formula; space group; case; method; DOS near E_F (about ±0.2 eV) [states/eV per atom]
Y3Ru2Ni (110) surface; No. 123; slab thickness = 9.5 Å; HSE06; 0.590
AlNbC2 (11-20) surface; No. 166; slab thickness = 9.3 Å; HSE06; 0.120